First-principles data

When defect chalcopyrite HgIn₂Te₄ is calculated with r2SCAN+rVV10, the vibrational free energy (50 K) is 16 meV/atom, the vibrational free energy (100 K) is 7 meV/atom, the vibrational free energy (200 K) is -25 meV/atom, the vibrational free energy (298 K) is -70 meV/atom, the vibrational free energy (600 K) is -250 meV/atom and the vibrational free energy (1000 K) is -549 meV/atom. We ran r2SCAN meta-GGA on CsCd(NO2)3 (R3) and found that its vibrational free energy (50 K) is 81 meV/atom, its vibrational free energy (100 K) is 78 meV/atom, its vibrational free energy (200 K) is 61 meV/atom, its vibrational free energy (298 K) is 37 meV/atom, its vibrational free energy (600 K) is -71 meV/atom and its vibrational free energy (1000 K) is -265 meV/atom. When sodium monophosphide (P2₁2₁2₁, orthorhombic) is calculated with r2SCAN meta-GGA, the vibrational free energy (50 K) is 36 meV/atom, the vibrational free energy (100 K) is 33 meV/atom, the vibrational free energy (200 K) is 15 meV/atom, the vibrational free energy (298 K) is -12 meV/atom, the vibrational free energy (600 K) is -138 meV/atom and the vibrational free energy (1000 K) is -364 meV/atom. We ran r2SCAN meta-GGA on SrGe₂P₂ (P4₂mc, tetragonal) and found that its vibrational free energy (50 K) is 35 meV/atom, its vibrational free energy (100 K) is 31 meV/atom, its vibrational free energy (200 K) is 13 meV/atom, its vibrational free energy (298 K) is -16 meV/atom, its vibrational free energy (600 K) is -146 meV/atom and its vibrational free energy (1000 K) is -377 meV/atom. We ran r2SCAN meta-GGA on MnCuSb (F-43m) and found that its vibrational free energy (50 K) is 25 meV/atom, its vibrational free energy (100 K) is 20 meV/atom, its vibrational free energy (200 K) is -2 meV/atom, its vibrational free energy (298 K) is -35 meV/atom, its vibrational free energy (600 K) is -182 meV/atom and its vibrational free energy (1000 K) is -436 meV/atom. When Li(O₂)₄ (R3̄m, rhombohedral) is calculated with r2SCAN meta-GGA, the vibrational free energy (50 K) is 66 meV/atom, the vibrational free energy (100 K) is 63 meV/atom, the vibrational free energy (200 K) is 47 meV/atom, the vibrational free energy (298 K) is 22 meV/atom, the vibrational free energy (600 K) is -91 meV/atom and the vibrational free energy (1000 K) is -296 meV/atom. When CuInAl4Se8 (C2) is calculated with r2SCAN meta-GGA, the vibrational free energy (50 K) is 35 meV/atom, the vibrational free energy (100 K) is 30 meV/atom, the vibrational free energy (200 K) is 11 meV/atom, the vibrational free energy (298 K) is -19 meV/atom, the vibrational free energy (600 K) is -153 meV/atom and the vibrational free energy (1000 K) is -388 meV/atom. When La3CuSnSe7 (P63) is calculated with r2SCAN+rVV10, the vibrational free energy (50 K) is 23 meV/atom, the vibrational free energy (100 K) is 18 meV/atom, the vibrational free energy (200 K) is -7 meV/atom, the vibrational free energy (298 K) is -43 meV/atom, the vibrational free energy (600 K) is -198 meV/atom and the vibrational free energy (1000 K) is -463 meV/atom. When silicon(IV) oxide (R3̄, rhombohedral) is calculated with r2SCAN meta-GGA, the vibrational free energy (50 K) is 105 meV/atom, the vibrational free energy (100 K) is 104 meV/atom, the vibrational free energy (200 K) is 97 meV/atom, the vibrational free energy (298 K) is 85 meV/atom, the vibrational free energy (600 K) is 19 meV/atom and the vibrational free energy (1000 K) is -118 meV/atom. When AlCr2VO6 (R3) is calculated with r2SCAN+U, the vibrational free energy (50 K) is 80 meV/atom, the vibrational free energy (100 K) is 80 meV/atom, the vibrational free energy (200 K) is 76 meV/atom, the vibrational free energy (298 K) is 65 meV/atom, the vibrational free energy (600 K) is 0.0 meV/atom and the vibrational free energy (1000 K) is -140 meV/atom. We ran r2SCAN+U on tavorite-type lithium nickel fluorosulfate and found that its vibrational free energy (50 K) is 85 meV/atom, its vibrational free energy (100 K) is 84 meV/atom, its vibrational free energy (200 K) is 76 meV/atom, its vibrational free energy (298 K) is 62 meV/atom, its vibrational free energy (600 K) is -15 meV/atom and its vibrational free energy (1000 K) is -169 meV/atom. When alpha-strontium metasilicate is calculated with r2SCAN meta-GGA, the vibrational free energy (50 K) is 80 meV/atom, the vibrational free energy (100 K) is 79 meV/atom, the vibrational free energy (200 K) is 70 meV/atom, the vibrational free energy (298 K) is 53 meV/atom, the vibrational free energy (600 K) is -30 meV/atom and the vibrational free energy (1000 K) is -192 meV/atom. We ran r2SCAN+rVV10 on SrGaAs (Pnma, orthorhombic) and found that its vibrational free energy (50 K) is 24 meV/atom, its vibrational free energy (100 K) is 18 meV/atom, its vibrational free energy (200 K) is -5 meV/atom, its vibrational free energy (298 K) is -40 meV/atom, its vibrational free energy (600 K) is -191 meV/atom and its vibrational free energy (1000 K) is -452 meV/atom. When Mg2CoNb2O8 (C2/c) is calculated with r2SCAN+U, the vibrational free energy (50 K) is 71 meV/atom, the vibrational free energy (100 K) is 70 meV/atom, the vibrational free energy (200 K) is 63 meV/atom, the vibrational free energy (298 K) is 48 meV/atom, the vibrational free energy (600 K) is -30 meV/atom and the vibrational free energy (1000 K) is -190 meV/atom. We ran r2SCAN meta-GGA on cubic tricalcium dinitride and found that its vibrational free energy (50 K) is 51 meV/atom, its vibrational free energy (100 K) is 49 meV/atom, its vibrational free energy (200 K) is 39 meV/atom, its vibrational free energy (298 K) is 20 meV/atom, its vibrational free energy (600 K) is -77 meV/atom and its vibrational free energy (1000 K) is -264 meV/atom. We ran r2SCAN meta-GGA on Tl3PO4 (P63) and found that its vibrational free energy (50 K) is 58 meV/atom, its vibrational free energy (100 K) is 52 meV/atom, its vibrational free energy (200 K) is 29 meV/atom, its vibrational free energy (298 K) is -2 meV/atom, its vibrational free energy (600 K) is -133 meV/atom and its vibrational free energy (1000 K) is -362 meV/atom.